Computed values

With r2SCAN, we obtain for ordered CdS₀.₂Te₀.₂Se₀.₆ (Cm) (remark: doubtful: the cell and its end members may not have kept one structure) a ΔE_mix vs. C2/m Cd₅STe₄ and C2/m Cd₅SSe₄ of 8.227 meV/atom.